Crystal	Theory	Remark	net magnetization [μB per atom]
orthorhombic ErFeO3	HSE06 hybrid DFT	in its own antiferromagnetic order; 4f moments left out	0.0